{"compound": "glaserite-type K3NaSe2O8", "space_group": "P-3m1", "system": "+3% uniaxial strain along [1-100], other dimensions held", "method": "DFT (PBEsol)", "electron band mass [m0]": 0.55}
{"compound": "HfTiO₄ (hafnium titanate)", "space_group": "P2₁", "method": "DFT (PBE)", "electron band mass [m0]": 1.93}